Simulation summary

HSE06 hybrid DFT gives GaRuO4 (P21/c) a calculated energy band gap of 1.71 eV.
DD-r²SCANH with spin-orbit coupling gives NaNb3O8 (sodium triniobate) (Ibam) a calculated energy band gap of 4.22 eV.